At the transition-state theory on r2SCAN+rVV10 level, the reaction O-H* + GaMe3 → O-GaMe2* + CH4 (GaMe3 = trimethylgallium) at a full inhibitor layer of (dimethylamino)trimethylsilane (bound by SiMe3(NMe2) + H* → SiC3H9* + C2H7N; 2.5 per nm²) on a-HfO2 with a surface OH coverage of 6.7 per nm² (10 Pa gas pressure, 1.19 nm² cell) (remark: not checked against measurements; one patch of a glass that a learned potential made; with estimated vibrations) shows a Arrhenius activation energy of the reaction from the adsorbed state (250 °C) of 0.59 eV, a log10 of the prefactor of the reaction from the adsorbed state in s⁻¹ (250 °C) of 13.1, a log10 of the rate constant of the reaction from the adsorbed state in s⁻¹ (250 °C) of 7.5, a log10 of the reverse rate constant in s⁻¹ (250 °C) of -4.0 and a log10 of the reaction probability per collision (250 °C) of -5.7.